SmB3O6 (C2/c, monoclinic); DFT (r2SCAN) (remark: 4f levels left out); theoretical electronic band gap: 6.3 eV
calcite LuBO3 (R-3c); G0W0 with spin-orbit coupling; theoretical electronic band gap: 7.9 eV
Mg3P2 (P-3m1, trigonal); r2SCANh; theoretical electronic band gap: 2.1 eV [measured: Mg3P2 (Ia-3): band gap 1.6 eV (approximate value)]
MgB2C (Amm2, orthorhombic); DFT (r2SCAN); theoretical electronic band gap: 0.0 eV
MgZr4C4O (I4/m, tetragonal); DFT (r2SCAN); theoretical electronic band gap: 0.0 eV
Rb2TiAs2 (Ibam, orthorhombic); HSE06 with spin-orbit coupling; theoretical electronic band gap: 0.9 eV
K3VO4 (Pnma, orthorhombic); hybrid DFT (HSE06); theoretical electronic band gap: 5.7 eV
RuTeS (P213); hybrid DFT (HSE06); theoretical electronic band gap: 1.4 eV